Simulation summary

| Crystal | Case | Functional | Remark | Result |
|---|---|---|---|---|
| gas-phase ligand exchange Rh(C2H4)2Cp + AlH3 → RhH(C2H4)2 + AlH2Cp | - | ωB97M-V//ωB97X-D3(BJ) | not checked against measurements | transition-state enthalpy at 298 K (relative to the separated reactants, singlet path, step 1 of 2) 17.9 kJ/mol |
| bimolecular gas-phase addition step HCHO + MoO₂Br₂ → Mo(HCOO)(OH)Br₂ | - | PW6B95-D3(BJ)//ωB97X-D3(BJ) | not checked against measurements | transition-state enthalpy at 298 K (relative to the separated reactants, singlet path, step 2 of 2) 189.0 kJ/mol |
| gas-phase silylation WH2Cp2 + SiH4 → WH2(SiH3)Cp + CpH | - | r²SCAN-D4//ωB97X-D3(BJ) | not checked against measurements; strong spin-orbit coupling is left out | transition-state enthalpy at 298 K (relative to the separated reactants, singlet path, step 2 of 2) 139.4 kJ/mol |
| gas-phase reaction of Mo(CO)₅ with SiH₄ giving the oxidative-addition product MoH(SiH₃)(CO)₅ | - | PW6B95-D3(BJ)//ωB97X-D3(BJ) | the same calculation in ωB97M-V missed its lab check on activation energies; a far lower saddle may exist | transition-state enthalpy at 298 K (relative to the separated reactants, singlet path, step 2 of 2) 35.8 kJ/mol |
| gas-phase protolysis Ni(acac)2 + N2H4 → Ni(NH2NH)(acac) + Hacac | Hacac: acetylacetone (enol), acac: acetylacetonate | PW6B95-D3(BJ)//ωB97X-D3(BJ) | the same calculation in ωB97M-V missed its lab check on activation energies; a ground state's spin is unsure; spin-contaminated | transition-state enthalpy at 298 K (relative to the separated reactants, singlet path, step 1 of 2) 55.0 kJ/mol |
| gas-phase reaction of IrCl₃ with H₂ giving the oxidative-addition product IrH₂Cl₃ | - | CCSD(T)//ωB97X-D3(BJ) | the same calculation in ωB97M-V missed its lab check on activation energies; DFT didn't confirm the whole path; strong spin-orbit coupling is left out; its basis overbinds saddles with such heavy atoms, so the barrier is probably too low | transition-state enthalpy at 298 K (relative to the separated reactants, singlet path, step 2 of 2) -41.0 kJ/mol |
| gas-phase oxidative addition Ru(dmbd)(CO)2 + H2 → RuH2(dmbd)(CO)2 | dmbd: 2,3-dimethylbutadiene | r²SCAN-D4//ωB97X-D3(BJ) | the same calculation in ωB97M-V missed its lab check on activation energies; a lower saddle may exist | transition-state enthalpy at 298 K (relative to the separated reactants, singlet path, step 2 of 2) -51.8 kJ/mol |
| gas-phase reaction Si(CH3)3(NHSi(CH3)3) + Si(NH2)4 → Si(CH3)3(NH2) + Si(CH3)3(NHSi(NH2)3) | second reactant: a molecular model of an amino group; surface modeled: silicon nitride | PW6B95-D3(BJ)//ωB97X-D3(BJ) | not checked against measurements; part of the path wasn't followed, so the barrier may be higher | transition-state enthalpy at 298 K (relative to the separated reactants, singlet path) 110.0 kJ/mol |
| gas-phase silylation Ir(CH2CHCHCH2)Cp + SiH4 → Ir(CH2CHCHCH2)(SiH3) + CpH | - | PW6B95-D3(BJ)//ωB97X-D3(BJ) | not checked against measurements | transition-state enthalpy at 298 K (relative to the separated reactants, singlet path, step 2 of 2) 111.0 kJ/mol |
| gas-phase ligand-exchange reaction NbCl₅ + Al(CH₃)₃ → Nb(CH₃)Cl₄ + Al(CH₃)₂Cl | - | PW6B95-D3(BJ)//ωB97X-D3(BJ) | not checked against measurements | transition-state enthalpy at 298 K (relative to the separated reactants, singlet path, step 2 of 2) -69.3 kJ/mol |
| gas-phase ligand-exchange reaction NbCl₅ + AlH(CH₃)₂ → NbHCl₄ + Al(CH₃)₂Cl | - | CCSD(T)//ωB97X-D3(BJ) | not checked against measurements; its basis overbinds saddles with such heavy atoms, so the barrier is probably too low | transition-state enthalpy at 298 K (relative to the separated reactants, singlet path, step 2 of 2) -114.8 kJ/mol |
| gas-phase ligand-exchange reaction IrF₆ + BCl₃ → IrClF₅ + BCl₂F | - | PW6B95-D3(BJ)//ωB97X-D3(BJ) | not checked against measurements; strong spin-orbit coupling is left out | transition-state enthalpy at 298 K (relative to the separated reactants, quartet path, step 1 of 2) 43.6 kJ/mol |
| bimolecular gas-phase addition step BCl₃ + MoOCl₄ → Mo(BCl₂O)Cl₅ | - | PBE0-D3(BJ)//ωB97X-D3(BJ) | not checked against measurements | transition-state enthalpy at 298 K (relative to the separated reactants, singlet path, step 2 of 2) 31.0 kJ/mol |
| gas-phase ligand-exchange reaction MoCl₅ + BH₃ → MoHCl₄ + BH₂Cl | - | CCSD(T)//ωB97X-D3(BJ) | not checked against measurements; its basis overbinds saddles with such heavy atoms, so the barrier is probably too low | transition-state enthalpy at 298 K (relative to the separated reactants, doublet path, step 2 of 2) -44.6 kJ/mol |
| gas-phase oxidative addition IrCp(CO) + SiH4 → IrH(SiH3)Cp(CO) | - | PW6B95-D3(BJ)//ωB97X-D3(BJ) | the same calculation in ωB97M-V missed its lab check on activation energies; part of the path wasn't followed, so the barrier may be higher; strong spin-orbit coupling is left out | transition-state enthalpy at 298 K (relative to the separated reactants, triplet path) -0.7 kJ/mol |
| the gas-phase ligand exchange ScCl3 + SiH2Cl2 → ScHCl2 + SiHCl3 | - | CCSD(T)//ωB97X-D3(BJ) | not checked against measurements; its basis overbinds saddles with such heavy atoms, so the barrier is probably too low | transition-state enthalpy at 298 K (relative to the separated reactants, singlet path, step 1 of 2) 44.4 kJ/mol |